Calculated properties

According to r²SCAN+rVV10, La₃AgSnSe₇ (P6₃) has a mean phonon frequency (Ag) of 97 cm-1, a mean phonon frequency (La) of 101 cm-1, a mean phonon frequency (Sn) of 147 cm-1 and a mean phonon frequency (Se) of 137 cm-1.

According to r²SCAN+U, MgV2O5 (Cmcm) has a mean phonon frequency (Mg) of 307 cm-1, a mean phonon frequency (V) of 368 cm-1 and a mean phonon frequency (O) of 448 cm-1.

At the r²SCAN+rVV10 level, Au2O(SeO3)2 (Pba2) shows a mean phonon frequency (Au) of 148 cm-1, a mean phonon frequency (Se) of 248 cm-1 and a mean phonon frequency (O) of 461 cm-1.

According to r2SCAN meta-GGA, Ba₃Sc₂WO₉ (P-3m1) has a mean phonon frequency (Ba) of 104 cm-1, a mean phonon frequency (Sc) of 293 cm-1, a mean phonon frequency (W) of 195 cm-1 and a mean phonon frequency (O) of 389 cm-1.

At the r²SCAN+U level, beta-CrAsO₄ shows a mean phonon frequency (Cr) of 310 cm-1, a mean phonon frequency (As) of 329 cm-1 and a mean phonon frequency (O) of 497 cm-1.

According to r2SCAN meta-GGA, MgHgO₂ (C2/c) has a mean phonon frequency (Mg) of 295 cm-1, a mean phonon frequency (Hg) of 109 cm-1 and a mean phonon frequency (O) of 413 cm-1.

At the r2SCAN meta-GGA level, La₂YSbO₇ (Imma) shows a mean phonon frequency (La) of 130 cm-1, a mean phonon frequency (Y) of 196 cm-1, a mean phonon frequency (Sb) of 238 cm-1 and a mean phonon frequency (O) of 399 cm-1.

At the r2SCAN meta-GGA level, CaSi2B2O8 (P-1) shows a mean phonon frequency (Ca) of 183 cm-1, a mean phonon frequency (Si) of 514 cm-1, a mean phonon frequency (B) of 820 cm-1 and a mean phonon frequency (O) of 585 cm-1.